Simulation summary

first transition state in the aqueous cleavage of the Zr-N bond of Zr(OH)3-NH2 (a cluster model of the oxidised surface of a nitride of Zr) by F⁻, 3 further explicit waters, etchant at 1 mol/L, a path on which the metal first binds the new group; at this point: Zr-F forms by ωB97M-V/SMD//B3LYP-D4 -> Wiberg index of the developing Zr···F bond 0.10